amorphous HfO2 with 6.7 OH per nm², B2H6 adsorbed, 1.19 nm² cell, gas at 10 Pa; transition-state theory on ωB97M-V//r2SCAN+rVV10 (remark: not checked against measurements; one patch of a glass that a learned potential made); log10 θ$_{eq}$ of the intact molecule at 250 °C, neglecting reactions: -5.6
pristine TiN(100), tris(cyclopentadienyl)lanthanum adsorbed on a full inhibitor layer of aniline (bound by aniline → C6H6N* + ½ H2; 4.5 per nm²), less one molecule per cell,, simulation cell cross-section 1.78 nm²; r2SCAN+rVV10 (remark: not checked against measurements); ΔE$_{ads}$ for the molecularly adsorbed state (negative = stable): -0.96 eV
amorphous SiO$_{2}$ surface with an OH density of 4.1 nm⁻², reaction [C8H17O3P]H* + MoCl5 → [C8H17O3P]MoCl4* + HCl at a full inhibitor layer of octylphosphonic acid (bound by OctPO3H2 + OH* → PC8H18O3* + H2O; 4.1 per nm²), less one molecule per cell,, simulation cell cross-section 1.45 nm²; rev-vdW-DF2//r2SCAN+rVV10 (remark: not checked against measurements; from a constrained structure, not a true saddle; one patch of a glass that a learned potential made; the products lie above the transition state; the reference layer relaxed to a lower form; the slab has a lower form); TS energy relative to separated reactants: 0.65 eV